formula	symmetry	functional	CIE 1976 lightness	redness (a*)	yellowness (b*)	chroma C*
BaMgGa2Al2	P-3m1	r2SCAN	81	-1	-1	2
Ba3Pd4Zn4	I-43m	r2SCAN	73	0.00	1	1
Bi4Te3	R-3m	r²SCAN+rVV10	87	-2	-4	5
BaAgInSn2	I4mm	r2SCAN	79	1	1	1
V5Mo4Rh	P4/mmm	r2SCAN	82	2	2	3
Nb3Ru4Cu	I4/mmm	r2SCAN	83	-1	1	1
Ni2InSn	Pmm2	r2SCAN	75	7	10	12
Ca2Pt3CuSi4	P-4m2	r2SCAN	82	1	13	13
TbCo2Si2	I4/mmm	r2SCAN	71	5	1	5
Rh6IrGa	P4/mmm	r2SCAN	90	0.00	5	5
CaRh4P3	P4/mmm	r2SCAN	78	-6	8	10
SrIrIn	Pnma	r2SCAN	82	-2	3	3
YPdPb	P-62m	r2SCAN	75	8	0.00	8
BaRu4P12	Im-3	r2SCAN	68	-2	-6	7
Sc4NS3	Cmmm	r2SCAN	65	12	28	31
Sr2Rh3CuBi4	P-4m2	r²SCAN+rVV10	73	0.00	17	17